Simulation summary

r2SCAN gives Ca5Mg (P4/mmm) a density of states within about 0.4 eV of the Fermi energy of 0.998 states/eV per atom.

LDA gives the (100) facet of SrZnSb2 (I4/mmm) (d_slab = 10.9 Å) a workfunction of 3.86 eV.

r2SCAN predicts that BaTlAs (P3m1) has a hole conductivity effective mass (directional harmonic mean) of 0.320 m0.

r2SCAN gives Pd10SeS (P-1) a mean S–neighbor distance (8 nearest neighbors) of 2.522 Å.

WC predicts that the (010) facet of SnSeTe (Pnma) (d_slab = 4.0 Å) (remark: doubtful) has a density of states within about 0.2 eV of the Fermi energy of 0.846 states/eV per atom.

r2SCAN predicts that V4MoIr5 (P4/mmm) has an E_f of -0.51 eV per atom.

r2SCAN predicts that the (010) facet of CdZn3S2Se2 (Cm) (d_slab = 4.0 Å) has an electron affinity χ of 3.29 eV.

HSE06 predicts that ZrNb3C3 (R3m) (remark: doubtful: it includes the strain energy of another functional's geometry) has an E_f of -0.65 eV per atom.

PBEsol+DMFT predicts that Ni5Al (P-62m) has a largest long-lived d-shell local moment in the paramagnetic state of 0.190 Bohr magnetons and a maximum short-time (τ = 0) d-shell moment of 1.018 Bohr magnetons.

rVV10 gives a 2D slab of W2Mo3Se10 (Cm) (1-layer slab) an electron affinity χ of 3.95 eV.

PBEsol predicts that the (100) surface of Ba2Y2Bi2S (I4/mmm) (10.3 Å film) has a workfunction of 2.57 eV.

HSE06 gives a (111) film of Mg3Ga (about 12 Å thick) (remark: doubtful) a density of states within about 0.2 eV of the Fermi energy of 0.336 states/eV per atom.